DFT results

| Compound | Space group | Functional | E_form [eV atom⁻¹] |
|---|---|---|---|
| Au2InAl2 | P63/mmc | r²SCAN | -0.39 |
| Rb2LiAlF6 | P-3m1 | r2SCAN0 | -3.54 |
| K2LuInBr6 | Pc | r2SCAN+rVV10 | -1.78 |
| CsAuF3 | I4/mmm | r2SCAN+rVV10 | -1.93 |